DFT results

Ba₂Ca₂SbTe₂Cl in I4/mmm / DFT (r2SCAN) / atomic volume 38 Å3/atom